Calculated properties

r2SCAN with spin–orbit coupling run on MnFe3 (Fm-3m) finished: mL(Mn) with spins along the a direction = -0.007 Bohr magnetons
r²SCAN run on Na2HfTe3O12 (R-3m) finished: occupation n_2p per O atom = 5.0, occupied O 2p band center relative to the valence band maximum = -2.21 eV
r2SCAN+rVV10 run on stibnite-type BiSbSe₃ finished: c-axis hole mass mh,c = 0.88 m₀, mh* (∥ b) = 1.4 m₀, effective mass of holes in the a direction = 2.8 m₀
r²SCAN run on Bi₂NiSc₄ (I4/mcm) finished: worst-axis ρ0λ = 679 ×10⁻¹⁶ Ω m²
r²SCAN run on AlAu₅Cu₂ (Pbam) finished: average Bader charge of Cu = 0.37 e, average Bader charge of Au = -0.55 e, average Bader charge of Al = 2.00 e
r²SCAN run on InZnAu₄Mg₂ (R3̄m) finished: calculated band-gap energy = 0.00 eV
r²SCAN run on Ni₄La₂Ge₃Si (P4̄m2) finished: volume = 16.8 Å³ per atom
r²SCAN run on HfSc₂Si₂ (P4/mbm) finished: calculated band-gap energy = 0.00 eV
r2SCAN+rVV10 shifted to the HSE06 gap run on ZrK₂I₂Cl₄ (I4/mmm) finished: long-wavelength index of refraction = 1.90, optical dielectric constant = 3.60, 589 nm refractive index = 1.97, long-wavelength Δn = 0.084, 589 nm birefringence = 0.110, νd = 16
r²SCAN run on Ra3GaO5 (I4/mcm) finished: volume = 18.6 Å³ per atom
r²SCAN run on Zr₂Si (dizirconium silicide) (P6̄2m) finished: shear modulus = 75.3 GPa, Young modulus = 189 GPa, Poisson ratio = 0.26, volumetric mass density = 5.88 g/cm³, bulk modulus = 130 GPa, universal anisotropy = 0.20; vs expt.: Zr2Si (C16 tetragonal, I4/mcm): density = 5.96 g/cm³
r2SCAN+U run on VPbNaF₆ (P3̄1c) finished: Bader volume averaged over Na sites = 7.9 Å³, Bader volume averaged over Pb sites = 22.6 Å³, Bader volume averaged over V sites = 7.7 Å³, Bader volume averaged over F sites = 16.2 Å³